First-principles data

Compound; Space group; Case; Theory; Calculated band gap [eV]
ScTiO3; R-3c; -; PW91; 0.0
cubic CdIn2O4; Fd-3m; fixed ZnIn2O4 cell; DFT (r2SCAN); 2.0
GeSi2C2Sn; Imm2; +1.5% biaxial strain in the (010) plane, other dimensions held; DFT (LDA); 0.0
rhombohedral Zn2PI; R3m; at a pressure of 1 GPa; DFT (r2SCAN); 1.3